Computed values

Mo₂Ag₂Cu [I4mm, tetragonal], +1.6% uniaxial strain parallel to [001] by DFT-r2SCAN -> lowest optical phonon frequency at Γ (imaginary shown as negative) 73.62 cm⁻¹